Calculated properties

When C on O's site in monoclinic HfO2 in P21/c (charge -1, spin 1/2, on the O site with 4 Hf at a mean 2.20 Å, about C1 symmetry, nucleus: Hf with 6 O at 2.04 to 2.27 Å and 1 C at 2.27 Å, 2.27 Å from the atom with the most spin) is calculated with PBEsol on HSE06 geometries (remark: this charge is never the stable one; the isotropic part lacks core polarization), the ¹⁷⁷Hf Fermi contact hyperfine interaction is 108 MHz and the ¹⁷⁷Hf dipolar HFC A$_{dip}$ (A∥ = A$_{iso}$ + 2A_dip) is 17.1 MHz.

We ran DD-PBE0 on HSE06 geometries on an oxygen divacancy (VO–VO) in ordered Hf$_{0.5}$Zr$_{0.5}$O$_2$ in Pc (polar orthorhombic phase, Hf and Zr in alternate (001) planes, charge -1, spin 1/2, on the O site with 2 Hf and 2 Zr at a mean 2.19 Å and the O site with 2 Hf and 2 Zr at a mean 2.19 Å, about C1 symmetry, nucleus: Hf with 5 O at 2.03 to 2.21 Å, 3.31 Å from the atom with the most spin) (remark: hardly checked against measurements for such a metal; this charge is never the stable one; the isotropic part lacks core polarization) and found that its ¹⁷⁷Hf Fermi contact hyperfine interaction is 69.7 MHz and its ¹⁷⁷Hf dipolar HFC A$_{dip}$ (A∥ = A$_{iso}$ + 2A_dip) is 5.08 MHz.

We ran r2SCAN on HSE06 geometries on a B atom occupying a Si lattice site (BSi) in hafnon (hafnium(IV) silicate) (charge +1, spin 1, about C2v symmetry, nucleus: Hf with 8 O at 2.07 to 2.46 Å, 2.46 Å from the atom with the most spin) (remark: a lower, rearranged state exists; the isotropic part lacks core polarization) and found that its ¹⁷⁷Hf Fermi contact hyperfine interaction is -8.46 MHz and its ¹⁷⁷Hf dipolar HFC A$_{dip}$ (A∥ = A$_{iso}$ + 2A_dip) is -0.32 MHz.